DFT results

With ωB97M-V/SMD//B3LYP-D4, we obtain for the aqueous cleavage of the Hf-N bond of HfF3-NH2 (a cluster model of the oxidised surface of a nitride of Hf) by HF2⁻ (3 further explicit waters, etchant at 1 mol/L, a path on which the metal first binds the new group) (remark: this method missed its lab check; includes the metal's uptake of water; the metal may hold too few waters) an electronic energy of the product complex relative to the separated reactants of -309.6 kJ/mol. With ωB97M-V/SMD//B3LYP-D4, we obtain for HF attack on a Si(OH)₃-OSi(OH)₃ cluster representing SiO₂ with Si–O bond rupture in aqueous medium (associative pathway, 6 additional explicit waters, etchant concentration 1 mol/L) (remark: this method missed its lab check) an electronic energy of the product complex relative to the separated reactants of -86.5 kJ/mol. With ωB97M-V/SMD//B3LYP-D4, we obtain for Ti–O bond cleavage by HF in the titanium silicate cluster model TiF₃-OSi(OH)₃ in aqueous solution (3 additional explicit H₂O, etchant at 1 mol L⁻¹, path starting with binding of the new group at the metal center) (remark: this method missed its lab check; includes the metal's uptake of water; the metal may hold too few waters; forms with a further bridge, which can be much lower, were left out) an electronic energy of the product complex relative to the separated reactants of -119.9 kJ/mol. With ωB97M-V/SMD//B3LYP-D4, we obtain for the aqueous cleavage of the Si-O bond of Si-OH at a corner of the cage Si4O6, whose other corners bear H (a cluster model of SiO2) by HF (3 further explicit waters, etchant at 1 mol/L, associative path) (remark: this method missed its lab check) an electronic energy of the product complex relative to the separated reactants of -27.4 kJ/mol. Calculations on Si–C bond cleavage in the SiC or SiCO cluster model SiF₃-C(SiH₃)₃ by F⁻ in aqueous solution (associative pathway, 3 additional explicit waters, etchant concentration 1 mol/L) with ωB97M-V/SMD//B3LYP-D4 (remark: this method missed its lab check) yield an electronic energy of the product complex relative to the separated reactants of -173.3 kJ/mol. Calculations on H₃PO₄ attack on a GeCl(OH)₂-OGeH₃ cluster representing GeO₂ with Ge–O bond rupture in aqueous medium (associative pathway, 3 additional explicit waters, etchant concentration 1 mol/L) with ωB97M-V/SMD//B3LYP-D4 (remark: this method missed its lab check) yield an electronic energy of the product complex relative to the separated reactants of -45.9 kJ/mol. Calculations on the aqueous cleavage of the Si-O bond of Si(CH=CH2)(OH)2-OSiH3 (a cluster model of a low-k film or a silane's monolayer) by water (helped by H3PO4) (associative pathway, 3 additional explicit waters, etchant concentration 1 mol/L) with ωB97M-V/SMD//B3LYP-D4 (remark: this method missed its lab check) yield an electronic energy of the product complex relative to the separated reactants of -31.3 kJ/mol. Calculations on HF attack on a Si(OH)F₂-OSiH₃ cluster representing SiO₂ with Si–O bond rupture in aqueous medium (associative pathway, 6 additional explicit waters, etchant concentration 1 mol/L) with ωB97M-V/SMD//B3LYP-D4 (remark: this method missed its lab check) yield an electronic energy of the product complex relative to the separated reactants of -53.0 kJ/mol. With ωB97M-V/SMD//B3LYP-D4, we obtain for the aqueous oxidation of the Ge-Si bond of GeH2(SiH3)-SiH3 (a cluster model of SiGe) by HO2⁻ (4 further explicit waters, etchant at 1 mol/L, multistep oxidation) (remark: this method missed its lab check) an electronic energy of the product complex relative to the separated reactants of -471.0 kJ/mol. With ωB97M-V/SMD//B3LYP-D4, we obtain for the aqueous cleavage of the Si-N bond of Si(SiH3)2(NH2)-NHSiH3 (a cluster model of silicon-rich nitride) by water (associative route in pure H₂O, 3 explicit waters in addition to the reactants) (remark: this method missed its lab check) an electronic energy of the product complex relative to the separated reactants of -75.0 kJ/mol. Calculations on the wet-etch step in which aqueous HF₂⁻ and NH₄⁺ together break the Si-N bond of the SiCN model Si(CH₃)₂(NH₂)-NHSiH₃ (explicit solvation by 3 extra waters, 1 molar etchant in preassociated form, associative channel) with ωB97M-V/SMD//B3LYP-D4 (remark: this method missed its lab check) yield an electronic energy of the product complex relative to the separated reactants of -77.0 kJ/mol. Calculations on the aqueous cleavage of the V-O bond of VO(OH)2-OVO(OH)2 (a cluster model of V2O5) by HF (3 further explicit waters, etchant at 1 mol/L, a path on which the metal first binds the new group) with ωB97M-V/SMD//B3LYP-D4 (remark: this method missed its lab check; includes the metal's uptake of water; the metal may hold too few waters; forms with a further bridge, which can be much lower, were left out) yield an electronic energy of the product complex relative to the separated reactants of -50.9 kJ/mol. Calculations on the aqueous etch step in which H2O cleaves the Si-Si bond of Si(OH)₃-Si(SiH₃)₂GeH₃ (cluster model of SiGe) (associative route in pure H₂O, 3 explicit waters in addition to the reactants) with ωB97M-V/SMD//B3LYP-D4 (remark: this method missed its lab check) yield an electronic energy of the product complex relative to the separated reactants of -131.3 kJ/mol. Calculations on the aqueous cleavage of the Si-N bond of Si(OSiH3)(NH2)2-NHSiH3 (a cluster model of silicon oxynitride) by two HF (3 further explicit waters, etchant at 1 mol/L, its parts already together, associative path) with ωB97M-V/SMD//B3LYP-D4 (remark: this method missed its lab check) yield an electronic energy of the product complex relative to the separated reactants of -230.9 kJ/mol. Calculations on the aqueous cleavage of the Si-Si bond of Si(SiH3)F2-SiH3 (a cluster model of silicon) by HF2⁻ (2 further explicit waters, etchant at 1 mol/L, associative path) with ωB97M-V/SMD//B3LYP-D4 (remark: this method missed its lab check) yield an electronic energy of the product complex relative to the separated reactants of -197.8 kJ/mol. Calculations on Si(OH)₂F-CH₂SiH₃ (SiC or SiCO model cluster), Si-C bond cleavage by two HF in water (explicit solvation by 3 extra waters, 1 molar etchant in preassociated form, associative channel) with ωB97M-V/SMD//B3LYP-D4 (remark: this method missed its lab check) yield an electronic energy of the product complex relative to the separated reactants of -148.2 kJ/mol. Calculations on the aqueous cleavage of the W-O bond of WO2(OH)-OWO2OH (a cluster model of WO3) by H2SO4 (3 further explicit waters, etchant at 1 mol/L, its parts already together, a path on which the metal first binds the new group) with ωB97M-V/SMD//B3LYP-D4 (remark: this method missed its lab check; includes the metal's uptake of water; the metal may hold too few waters; forms with a further bridge, which can be much lower, were left out) yield an electronic energy of the product complex relative to the separated reactants of -97.0 kJ/mol.